First-principles data

Calculations on a free-standing (011) film of 8 cation layers cut from polar orthorhombic (Pca21) HfO2 (polar axis c, with 1 HF taken up on each face per 37 Å² cell) with r²SCAN on r²SCAN+rVV10 geometries (remark: not checked against measurements; includes the effect of the field from its faces' net charge; it may have no barrier to the lower form; rough, as the bare film leaves this phase; only metastable) yield a [E(slab + n HF) − E(bare slab) − n E(HF)]/n of -1.716 eV.